First-principles data

[ωB97M-V/SMD//B3LYP-D4 with no outer waters] [Y(NO3)(OH)(H2O)5]⁺ dissolved in water, distorted dodecahedral, singlet, ligand bound by 2 O; ligand, in any protonation state: nitrate: lowest yttrium–ligand O Wiberg bond order = 0.22, highest Wiberg index of the Y–O bonds to the ligand = 0.24, Wiberg index W_Y–OH = 0.73, smallest Wiberg bond order among the Y–OH2 bonds = 0.29, maximum yttrium–water bond order (Wiberg) = 0.31